Simulation summary

With r2SCAN+D3(BJ), we obtain for ScHI<sub>2</sub> (space group R3m, No. 160) a bulk modulus of 29 GPa.
With PET-OMat-S (machine-learned potential), we obtain for Ga<sub>2</sub>In<sub>5</sub>As<sub>7</sub> (space group R3m, No. 160) a bulk modulus of 51 GPa.
Calculations on Ca4Zn3Sn (space group R-3m) with PET-MAD-S 1.6 (machine-learned potential) yield a bulk modulus of 35 GPa.
With PET-OMAD-S (machine-learned potential), we obtain for Ir<sub>2</sub>LaSrGe<sub>4</sub> (space group Amm2, No. 38) a bulk modulus of 95 GPa.
Calculations on PdZrHfS<sub>6</sub> (space group P1, No. 1) with PET-MAD-S 1.6 (machine-learned potential) yield a bulk modulus of 28 GPa.
Calculations on InAg<sub>2</sub>Au<sub>3</sub> (space group P-6m2, No. 187) with GGA-PBEsol yield a bulk modulus of 122 GPa.
Calculations on GaNi<sub>3</sub>Mn (space group C2/c, No. 15) with GGA-PBEsol yield a bulk modulus of 189 GPa.
With PET-OMat-S (machine-learned potential), we obtain for Pt<sub>4</sub>ZrHfSc<sub>2</sub>La<sub>2</sub> (space group C222, No. 21) a bulk modulus of 102 GPa.
With GGA-PBEsol, we obtain for CdSn4Te5 (space group I4) a bulk modulus of 48 GPa.
With LDA, we obtain for BiGaCsH (space group P3m1, No. 156) a bulk modulus of 28 GPa.
Calculations on Li4MgZnCd2As4 (space group I-42m) with GGA-PBEsol yield a bulk modulus of 53 GPa.
Calculations on Zn<sub>2</sub>CaCs<sub>2</sub>SeS<sub>3</sub> (space group Cm, No. 8) with r²SCAN yield a bulk modulus of 31 GPa.
Calculations on Zn<sub>2</sub>SiGeP<sub>3</sub>Sb (space group P1, No. 1) with HSE06 yield a bulk modulus of 76 GPa.
Calculations on Pt5Zn (space group P4/mmm) with PET-OMat-S (machine-learned potential) yield a bulk modulus of 218 GPa.
With PET-OMat-S (machine-learned potential), we obtain for Co<sub>2</sub>YLa (space group Amm2, No. 38) a bulk modulus of 40 GPa.
Calculations on KNa2VO4 (space group I-42m) with PET-OMat-S+D3(BJ) (machine-learned potential) yield a bulk modulus of 45 GPa.
With SevenNet-l3i5 (machine-learned potential), we obtain for PtS (space group Fm-3m) a bulk modulus of 131 GPa.
Calculations on BeZnTe2 (space group Cm) with GGA-PBEsol yield a bulk modulus of 55 GPa.
With PET-OMAD-S (machine-learned potential), we obtain for Ti<sub>4</sub>Sc<sub>4</sub>Si<sub>3</sub>Ge (space group I4mm, No. 107) a bulk modulus of 94 GPa.
Calculations on BiMg<sub>4</sub>Rb<sub>4</sub>As<sub>3</sub> (space group I4mm, No. 107) with PET-OMat-S (machine-learned potential) yield a bulk modulus of 20 GPa.
Calculations on Zr<sub>12</sub>C<sub>6</sub>AsP<sub>2</sub>Se<sub>3</sub> (space group P-62m, No. 189) with SevenNet-0 (machine-learned potential) yield a bulk modulus of 154 GPa.
Calculations on RuKTeO<sub>6</sub> (space group P312, No. 149) with GGA-PBEsol (remark: not the ground state) yield a bulk modulus of 54 GPa.
Calculations on Au<sub>4</sub>Ti (space group I4/m, No. 87) with r²SCAN yield a bulk modulus of 163 GPa.
With GGA-PBEsol, we obtain for Rb<sub>2</sub>GeBr<sub>2</sub>I<sub>2</sub> (space group I4/mmm, No. 139) a bulk modulus of 16 GPa.
With HSE06, we obtain for Ag<sub>3</sub>Pd<sub>5</sub> (space group Cmmm, No. 65) a bulk modulus of 136 GPa.
With HSE06, we obtain for In<sub>2</sub>AlB<sub>3</sub>P<sub>3</sub>Sb<sub>3</sub> (space group P31m, No. 157) a bulk modulus of 85 GPa.
With MACE-MPA-0 (machine-learned potential), we obtain for AuPt<sub>5</sub>Ca<sub>6</sub> (space group Immm, No. 71) a bulk modulus of 71 GPa.
With r²SCAN, we obtain for CrIn<sub>2</sub>ScO<sub>6</sub> (space group R3, No. 146) a bulk modulus of 189 GPa.
With MACE-MPA-0 (machine-learned potential), we obtain for AgIn2PSe2 (space group I-4m2) a bulk modulus of 46 GPa.
With optPBE-vdW, we obtain for Zr<sub>3</sub>Te<sub>2</sub>Se (space group R32, No. 155) a bulk modulus of 98 GPa.
Experiment gives CuInS2 (chalcopyrite, I-42d) a bulk modulus of 71.1 GPa. With GGA-PBEsol, we obtain for CuAu-type copper indium sulfide a bulk modulus of 77 GPa.
Calculations on Pd3In (space group P63/mmc) with GGA-PBEsol yield a bulk modulus of 172 GPa.